First-principles data

Calculations on AuCuTi (space group P6/mmm, hexagonal) (2/2 superlattice) with r2SCAN yield a volume of 15.3 Å³/atom.
Calculations on Hg2Cd2Mg2S4TeSe (space group Cm, monoclinic) (1/1 superlattice) with HSE06 yield a volume of 26.8 Å³/atom.
With HISS, we obtain for SnAuBa (space group Pnma, orthorhombic) a volume of 28.7 Å³/atom.
With PBEsol, we obtain for ordered FrZn0.5Cd0.5As (space group P-6m2, hexagonal) (2/2 superlattice) a volume of 33.0 Å³/atom.